First-principles data

We ran DFT-r2SCAN on TiPd₂Al₇ (space group I4/mmm, No. 139) and found that its magnetic moment is 0.00 μB per atom.